compound, space group, system, functional, remark, result
InAlS2, Cm, -, r²SCAN, -, ΔEf -1.0 eV atom⁻¹
Au₃Mg, I4/mmm, "+2% uniaxial strain along [001], other dimensions held", HSE, -, density of states within about 0.2 eV of the Fermi energy 0.250 states/eV per atom; mean Fermi velocity ⟨vF⟩ 13.84 10⁵ m/s; E(ε) − E(0) 3.189 meV atom⁻¹; tension-positive uniaxial stress 2.822 GPa
NbO₈Sc₂Ta, P2, -, MACE-MPA-0+D3(BJ) (machine-learned potential), without LO-TO splitting, top zone-centre optical mode 806 cm-1
BIn₃N₈Y₄, P3m1, at 2.5 GPa, HSE, -, average electron effective mass 0.16 m_0
Bi₆Se₅, C2/m, -, PET-MAD-S 1.6 (machine-learned potential), -, lowest Γ-point phonon frequency excluding acoustic modes (imaginary reported as negative) -53.50 cm-1
CdNa₂Sb₂Sr, P4̄m2, -, DD-PBE0, -, computed bandgap energy 0.8 eV
Co₄Fe₃Ga, P4/mmm, -, GGA-PBEsol, -, ΔEf -0.1 eV atom⁻¹
F₄KLa, P4/mmm, on the lattice of LaAgF4, PBEsol+U+D3(BJ), -, Voigt–Reuss–Hill shear modulus 32.60 GPa; E_Hill 86.56 GPa; elastic stiffness coefficient c11 162.4 GPa; elastic stiffness coefficient c12 65.00 GPa; elastic stiffness coefficient c13 54.61 GPa
CoGe₃Pd₂Ti₃, Amm2, +1% biaxial strain in the (001) plane, r2SCAN+rVV10, -, density of states within about 0.2 eV of the Fermi energy 0.754 states/eV per atom
NbNi₄Pd₂Zn, P4̄m2, -, GGA-PBEsol, -, ΔEf -0.3 eV atom⁻¹
Ca2In3GaB4O14, R3, -, SevenNet-0 (machine-learned potential), -, average volume per atom 16 Å³ per atom
C₆H₁₂O₆Re₂S₂, P1̄, at 2 GPa, r2SCAN+rVV10, doubtful, (V − V0)/V0 -9.519 %
TiMo2TaSi4, Pmm2, "+2.4% biaxial strain in the (100) plane, other dimensions held", vdW-DF3-opt1, doubtful, density of states within about 0.2 eV of the Fermi energy 0.474 states/eV per atom
MAX-phase CGaV₂, -, +2.4% biaxial strain in the (10-10) plane, vdW-DF3-opt1, -, density of states within about 0.2 eV of the Fermi energy 0.615 states/eV per atom
Pt4Al, I4/m, -, LDA, -, density of states within about 0.2 eV of the Fermi energy 1.046 states/eV per atom
C₃Si₂, C2/m, +2% uniaxial strain along [100], B1WC, -, computed lowest direct bandgap 2.757 eV
O₈SiSn₃, I4̄2m, -, AM05, -, computed bandgap energy 1.5 eV
AsCsCu, C2/m, -1% biaxial strain in the (100) plane, r²SCAN, "doubtful: the k-mesh, or the interpolation on it, may be too coarse", E(ε) − E(0) 1.419 meV atom⁻¹; mean in-plane stress σ∥ (positive = tensile) -0.617 GPa
CaO₆RaSbSc, F4̄3m, -, r²SCAN, -, computed bandgap energy 4.3 eV
Cd₂PbSTe₂, Imm2, -, revM11, -, computed lowest direct bandgap 6.022 eV
AuGeInSe₄, I4̄, -, r²SCAN, -, ΔEf -0.4 eV atom⁻¹
BiKO₆Zr₂, R3, -, LAK, -, average volume per atom 15 Å³ per atom
CdO₄U, Cmmm, +0.8% uniaxial strain along [001], HISS, -, computed bandgap energy 4.7 eV
Nb2TaC2, C2/c, -, GGA-PBEsol, -, density of states within about 0.2 eV of the Fermi energy 0.377 states/eV per atom; Voigt–Reuss–Hill shear modulus 147.8 GPa; E_Hill 370.5 GPa; Poisson's ratio (Voigt–Reuss–Hill average) 0.254; longitudinal acoustic velocity (polycrystalline average) 6.644 km s⁻¹; transverse acoustic velocity vT in polycrystalline form 3.818 km s⁻¹
F₃HgTl, Pm3̄m, -, GGA-PBEsol, doubtful: two programs disagree under PBEsol, average volume per atom 19 Å³ per atom
HfNiRuV, P4mm, on the lattice of HfTiRuNi, LDA, -, density of states within about 0.2 eV of the Fermi energy 1.280 states/eV per atom; mean Fermi velocity ⟨vF⟩ 1.914 10⁵ m/s; largest single-site spin moment (m_max) 0.000 μ_B
AgNi₂Pt₄, Imm2, -, GGA-PBEsol, -, ΔEf 0.0 eV atom⁻¹
Mg2AlTaO6, R3, on the lattice of Mg2ScTaO6, MACE-MPA-0 (machine-learned potential), -, elastic stiffness coefficient c44 28.37 GPa; Poisson's ratio (Voigt–Reuss–Hill average) 0.353; longitudinal acoustic velocity (polycrystalline average) 5.219 km s⁻¹; transverse acoustic velocity vT in polycrystalline form 2.487 km s⁻¹; Debye characteristic temperature from elastic data 370.6 K
Tl2Cu2TiSe4, C2/m, -, SevenNet-0 (machine-learned potential), -, ΔEf -0.6 eV atom⁻¹
CuIn₅, P4/mmm, -3% biaxial strain in the (100) plane, LDA, -, average volume per atom 22 Å³ per atom
Cu₃Ga₂Pd₃, Pmmm, -, GGA-PBEsol, without LO-TO splitting, top zone-centre optical mode 238 cm-1
Li₆MoO₆, R3̄, -, r²SCAN, -, static εr 18